Computed values

Formula, Space group, Theory, Remark, Mean atomic volume [Å^3/atom]
Ag4Ni4Bi, "I4/mmm, no. 139", HSE06, doubtful, 16.6
CoAg2Cu2Al5, "Cm, no. 8", r²SCAN, -, 14.8
Cd5SeTe4, "I-4m2, no. 119", MACE-MPA-0 (machine-learned potential), -, 35.4
BaSr3SeTe3, Amm2, HSE06, -, 37.3